Simulation summary

According to optB88-vdW//r2SCAN+rVV10, trichloro(cyclopentadienyl)hafnium adsorbed on a full inhibitor layer of bis(dimethylamino)dimethylsilane (bound by SiMe2(NMe2)2 → SiC4H12N* + C2H6N*; 1.3 per nm²) on bare W(110) surface (simulation cell cross-section 1.48 nm²) (remark: not checked against measurements) has an adsorption energy for molecular (undissociated) adsorption, negative if favorable of -0.67 eV. According to HSE06-D3(BJ)//r2SCAN+rVV10, RuO4 adsorbed on a full inhibitor layer of 1,2,4-triazole (bound by triazole + OH* → C2H2N3* + H2O; 3.4 per nm²), less one molecule per cell, on amorphous SiO2 with 4.1 OH per nm² (1.45 nm² cell) (remark: not checked against measurements; one patch of a glass that a learned potential made; the slab has a lower form) has an adsorption energy for molecular (undissociated) adsorption, negative if favorable of -0.55 eV. According to rev-vdW-DF2//r2SCAN+rVV10, bis(ethylcyclopentadienyl)ruthenium adsorbed on a full inhibitor layer of diethyl sulfide (bound by Et2S → C4H9S* + ½ H2; 2.7 per nm²) on bare Cu(111) surface (simulation cell cross-section 1.48 nm²) (remark: not checked against measurements) has an adsorption energy for molecular (undissociated) adsorption, negative if favorable of -0.60 eV. According to optB88-vdW//r2SCAN+rVV10, (cyclopentadienyl)tris(dimethylamido)hafnium adsorbed on a full inhibitor layer of butylphosphonic acid (bound by BuPO3H2 + OH* → PC4H10O3* + H2O; 3.3 per nm²), less one molecule per cell, on a-HfO2 (6.7 OH/nm²) (simulation cell cross-section 1.19 nm²) (remark: not checked against measurements; one patch of a glass that a learned potential made) has an adsorption energy for molecular (undissociated) adsorption, negative if favorable of -1.50 eV.